Computed values

With r2SCAN, we obtain for Mg$_5$In$_5$Sn$_2$ intermetallic (C2/m, No. 12) an interband ε2 (0.5 eV) of 150, an interband ε2 (0.75 eV) of 86, an interband ε2 (1 eV) of 57, an interband ε2 (1.25 eV) of 44, an interband ε2 (1.5 eV) of 39 and an interband ε2 (2 eV) of 27.

With r2SCAN, we obtain for Sc8Ge3Te4Se (R-3m) a mean Bader basin volume (Sc) of 12.0 Å³, a mean Bader basin volume (Ge) of 32.1 Å³, a mean Bader basin volume (Te) of 37.2 Å³ and a mean Bader basin volume (Se) of 30.7 Å³.